{"formula": "orthorhombic ZnVO3(010)", "sg": "Cmcm", "case": "20.3 Å film", "xc": "PBEsol+DMFT", "largest screened d-shell local moment in the paramagnetic phase [μB]": 1.035, "max. instantaneous d moment [μB]": 1.639}
{"formula": "monoclinic Al2Si2O7(010)", "sg": "P2_1/c", "case": "4.7 Å film", "xc": "MS0", "ionization energy [eV]": 7.61}